Within HSE06 hybrid DFT, LuSc3Mo2N6 in C222, no. 21 is found to have a calculated band gap of 1.11 eV.
Within HSE06+D3, MgGeO2(OH)2 in Fdd2, no. 43 is found to have a calculated band gap of 5.27 eV.
Within r2SCAN meta-GGA, Ni2Pd3 in C2/m, no. 12 is found to have a calculated band gap of 0.00 eV.
In2GeSe2 in P21/m, no. 11 was studied in r²SCAN+rVV10, where its calculated band gap equals 1.51 eV.